DFT results

Crystal & Case & Functional & Remark & Average ICOHP of the F-Sn bonds for added F coordinated to 1 Sn [eV] & ⟨ICOBI⟩(F–Sn), added F, CN_Sn = 1 \\
\hline
fluorinated (110) face of rutile-phase SnO2 with, per square nanometer, 4.7 terminal and 4.7 bridging fluorine atoms and an additional 3.1 adsorbed HF & 1.29 nm² cell & r²SCAN+rVV10 & a rebuilt layer, which a real surface needn't reach; from a provisional projection; sensitive to the slab's thickness & -6.36 & 0.65 \\